First-principles data

crystal & system & functional & remark & incorporation energy, with negative values meaning that incorporation is favored [eV] \\
\hline
clean Si(001)-(2×1) under +3.0% biaxial strain & reaction N (adatom) + Si (top layer) → N (top layer) + Si (adatom) (incorporation of an adatom), lateral cell area of 2.51 nm² & r2SCAN+rVV10 & not checked against measurements; a bare dimer is flat rather than buckled in some state; its electronic state is in doubt; on this stretched face a flat dimer may be lower & 0.15 \\